Calculated properties

[r2SCAN+rVV10] Mg2CdZnO4 in I-42m: density = 4.75 g/cm³, energy above competing phases = 118 meV/atom, cohesive energy = 4.39 eV/atom
[r2SCAN] SrIn2As2 in P6_3/mmc: density = 5.44 g/cm³, energy above competing phases = -62 meV/atom, cohesive energy = 3.27 eV/atom, states at Fermi level = 0.00 per eV per atom
[r2SCAN] K3Mn2O8 in R-3m: density = 2.95 g/cm³, energy above competing phases = -18 meV/atom, cohesive energy = 4.17 eV/atom
[r2SCAN+rVV10] ZnBe2Se3 in Fdd2: density = 4.72 g/cm³, energy above competing phases = 13 meV/atom, cohesive energy = 3.81 eV/atom
[r2SCAN] Y2ReC2 in Pnma: density = 7.75 g/cm³, energy above competing phases = -52 meV/atom, cohesive energy = 6.75 eV/atom, states at Fermi level = 0.38 per eV per atom
[r2SCAN] Zr4NbN4 in I4/m: density = 7.29 g/cm³, energy above competing phases = 56 meV/atom, cohesive energy = 7.05 eV/atom, states at Fermi level = 0.33 per eV per atom
[r2SCAN+U] MgNiSi2O6 in C2/c: density = 3.65 g/cm³, energy above competing phases = 22 meV/atom
[r2SCAN+U] Mn16SbO31 in Cm: density = 5.21 g/cm³, energy above competing phases = 124 meV/atom, states at Fermi level = 0.12 per eV per atom
[r2SCAN] Mg3MoN4 in Pmn21: density = 3.65 g/cm³, energy above competing phases = -82 meV/atom, cohesive energy = 4.74 eV/atom
[r2SCAN+rVV10] La5TcSn2 in Ibam, spin-paired calculation: density = 6.89 g/cm³, cohesive energy = 4.91 eV/atom, states at Fermi level = 0.507 per eV per atom
[B3LYP] TiSn15O32 in Fmmm: density = 6.61 g/cm³, energy above competing phases = 10 meV/atom
[r2SCAN] YAsS in Pnma: density = 5.21 g/cm³, energy above competing phases = -57 meV/atom, cohesive energy = 5.11 eV/atom, states at Fermi level = 0.01 per eV per atom
[r2SCAN] LiMoN2 in R3m: density = 5.65 g/cm³, cohesive energy = 4.82 eV/atom, states at Fermi level = 0.59 per eV per atom
[r2SCAN] RaSrV4N8 in P-31m: density = 4.99 g/cm³, energy above competing phases = -24 meV/atom, cohesive energy = 5.47 eV/atom
[r2SCAN] Sc23Al40AsO96 in C222: density = 3.88 g/cm³, energy above competing phases = 39 meV/atom, cohesive energy = 6.63 eV/atom
[HSE06] MnIn7V8O32 in P-1: density = 4.58 g/cm³, energy above competing phases = 5 meV/atom
[r2SCAN] Sc2Zr5O13 in R3: density = 5.45 g/cm³, energy above competing phases = 38 meV/atom, cohesive energy = 7.40 eV/atom; vs measured: Sc2Zr5O13 (R-3): density = 5420 kg/m³
[r2SCAN+rVV10] K2Te3 in Pnma: density = 4.16 g/cm³, energy above competing phases = -29 meV/atom, cohesive energy = 2.73 eV/atom
[r2SCAN+rVV10] CsBaBi in Pnma: density = 5.38 g/cm³, energy above competing phases = -40 meV/atom, cohesive energy = 2.78 eV/atom
[r2SCAN] ScRhGe in P-62m: density = 7.44 g/cm³, energy above competing phases = -64 meV/atom, cohesive energy = 5.50 eV/atom, states at Fermi level = 0.34 per eV per atom
[r2SCAN] Hf2NbSi2 in P4/mbm: density = 9.75 g/cm³, energy above competing phases = -23 meV/atom, cohesive energy = 6.56 eV/atom, states at Fermi level = 0.34 per eV per atom
[r2SCAN] Li5ReN4 in Pmmn: density = 4.26 g/cm³, energy above competing phases = -105 meV/atom, cohesive energy = 4.23 eV/atom
[r2SCAN] Hf2(CN2)N2 in P-3m1: density = 8.21 g/cm³, energy above competing phases = -41 meV/atom, cohesive energy = 6.94 eV/atom
[r2SCAN+rVV10] HgZn3Te4 in I-42m: density = 6.36 g/cm³, energy above competing phases = 5 meV/atom, cohesive energy = 2.41 eV/atom
[r2SCAN] CaNiSi3 in Cmmm: density = 3.65 g/cm³, energy above competing phases = 13 meV/atom, cohesive energy = 4.64 eV/atom, states at Fermi level = 0.28 per eV per atom
[r2SCAN] fresnoite-type Rb2V3O8: density = 3.39 g/cm³, energy above competing phases = -21 meV/atom, cohesive energy = 5.53 eV/atom
[r2SCAN] Heusler Rh2CuSn in Fm-3m: density = 11.06 g/cm³, energy above competing phases = -88 meV/atom, cohesive energy = 4.88 eV/atom, states at Fermi level = 0.39 per eV per atom
[r2SCAN+rVV10] magnesium bromide in P-3m1: density = 3.85 g/cm³, cohesive energy = 3.30 eV/atom; vs measured: density = 3.72 g/cm³ (given as specific gravity), cohesive energy = 214 kcal/mol (298 K)
[r2SCAN] CsRh2P2 in I4/mmm: density = 5.96 g/cm³, energy above competing phases = -115 meV/atom, cohesive energy = 4.54 eV/atom, states at Fermi level = 0.27 per eV per atom
[r2SCAN+rVV10] TiZn4 in R-3m: density = 7.09 g/cm³, energy above competing phases = 117 meV/atom, cohesive energy = 2.40 eV/atom, states at Fermi level = 0.48 per eV per atom
[r2SCAN] In3GeO6 in R-3: density = 6.68 g/cm³, energy above competing phases = 123 meV/atom, cohesive energy = 4.49 eV/atom
[r2SCAN] Sr16Y7InTa8O48 in I4/m: density = 6.43 g/cm³, energy above competing phases = 15 meV/atom, cohesive energy = 6.62 eV/atom